At the r2SCAN+rVV10 level, monoclinic (C4H3O2N2F)(C2H3OF3) (P2_1) shows a net magnetic moment μ of 0.0 μ_B/atom.
At the r2SCAN meta-GGA level, RhPt3 (I4/mmm) shows a D_calc of 19.06 g/cc, a decomposition energy (negative if stable) of -2 meV per atom, an E_coh per atom of 5.62 eV/atom and a DOS(EF) of 1.26 per eV per atom.
At the r2SCAN+rVV10, with independent particles level, monoclinic Na3HgBi (P2_1/m) shows an extinction coefficient k of the film at 193 nm of 1.47, a film refractive index at 193 nm of 0.65 and a thickness for OD 3 at 193 nm of 79 nm.
At the r2SCAN+DMFT at 600 K with a fixed double counting, paramagnetic, from the conductivity under 0.5 eV level, LaMn2Ni3 (P6/mmm) shows a DMFT plasma frequency from the optical conductivity below 0.5 eV of 3.96 eV.
According to r2SCAN meta-GGA, MnMo2S4 (C2/m) has an incompressibility of 88 GPa.
According to r2SCAN meta-GGA, CsRb2Ho(PO4)2 (P-3m1) has a D_calc of 4.75 g/cc and a decomposition energy (negative if stable) of -17 meV per atom.
According to HSE06 hybrid DFT, trigonal GaSiO3 (P-31m) has a computed direct band gap of 5.22 eV, a D_calc of 4.21 g/cc and a decomposition energy (negative if stable) of 255 meV per atom.
At the HSE06 hybrid DFT level, triclinic Ag4Mo5O17 (P-1) shows a formation energy of -1.5 eV/atom.
According to r2SCAN meta-GGA, monoclinic Ga3AlN4 (Cm) has a shear modulus G of 118 GPa and an elastic modulus of 296 GPa.
At the first-order quasi-harmonic phonons in HSE06 (with r2SCAN's k-mesh correction) level, Ca2AgTaO6 (P21/m) shows a HSE06 volume at 300 K including vibrational effects of 13.07 Å^3/atom and a proportion of the positive thermal expansion contribution cancelled by negative-Grüneisen phonons at 300 K in HSE06 of 0.00 %.
According to r2SCAN+rVV10, cubic K4GeSe4 (P-43n) has a net magnetic moment μ of 0.0 μ_B/atom.
At the r2SCAN meta-GGA level, orthorhombic Mg2CdSe3 (Cmc2_1) shows an ε_elec from r2SCAN of 4.80.